Calculated properties

crystal; system; method; remark; Marcus activation energy for electron capture by the defect in charge state +2 [eV]
baddeleyite-type HfO2; gold at an interstitial site, spin-polarized, total moment 1 μB at charge state +2 and 0 μB at charge state +1; HISS; "one charge is never the lowest (negative U); other motions may carry the capture; one vibration describes it poorly; such barriers missed their lab check, and real ones can be far lower"; 0.48